DFT results

At the PET-MAD-S 1.6 (machine-learned potential) level, BaCuZnGa2 [I-4m2, No. 119] (remark: without LO-TO splitting) shows a highest phonon wavenumber at q = 0 (without LO–TO splitting) of 191 cm^-1. At the DFT (PBEsol) level, Sc6AlGaSi4 [C2/m, No. 12] ((001) biaxial strain, ε = -0.8%) shows a lowest q = 0 optical phonon frequency ν_opt (minus sign if imaginary) of 109.7 cm^-1. At the r2SCAN-L level, Cd3MgSe3Te [P3m1, No. 156] shows a heat of formation of -0.79 eV atom⁻¹. At the PBEsol+D3(BJ)-ATM level, MgTe [F-43m] (+1% uniaxial strain along [001]) shows a lowest q = 0 optical phonon frequency ν_opt (minus sign if imaginary) of 248.7 cm^-1, a ⟨ε∞⟩ of 5.617, a direction-averaged n(0) of 2.370 and a linear birefringence (e-ray index minus o-ray index) of 0.005. According to DFT (PBEsol), TaW [Fd-3m, No. 227] has an elastic stiffness coefficient c44 of 78.77 GPa, a polycrystalline Poisson's ratio ν (Hill average) of 0.353, a polycrystalline longitudinal sound velocity of 4.557 km/s, an aggregate shear-wave velocity VS of 2.174 km/s and a Debye temperature from elastic constants of 285.9 K. At the HSE06 hybrid DFT level, SrHgSn [P63mc, No. 186] (-1% uniaxial deformation along [0001]) shows an average volume per atom of 29.0 Å3/atom. According to DFT (PBEsol), Al5AsSb4 [I-4m2, No. 119] has a heat of formation of -0.16 eV atom⁻¹. According to LAK, Sc2HfVO [P4/mmm, No. 123] (remark: not the ground state) has a net spin moment of 0.29 Bohr magnetons per atom. At the r2SCAN+D3(BJ) level, CsKAgF5 [Pmmm, No. 47] (remark: doubtful: it includes the strain energy of another functional's geometry) shows a ΔH_mix relative to Cs2AgF5 (P4/mmm) and K2AgF5 (P4/mmm) of 1.141 meV per atom. At the rVV10 level, ScSnSbTe4 [R3m, No. 160] (remark: without LO-TO splitting) shows a highest phonon wavenumber at q = 0 (without LO–TO splitting) of 212 cm^-1. According to HSE06 hybrid DFT, InAlGa3PAs4 [Cm, No. 8] has an ω_max(Γ) of the simulation cell of 410.0 cm^-1 and a ΔH_mix relative to InAl4PAs4 (Cm) and InGa4PAs4 (Cm) of -2.261 meV per atom. At the GW (G0W0@r2SCAN) level, 2H-WTe2 shows a computed Eg (direct) of 1.350 eV.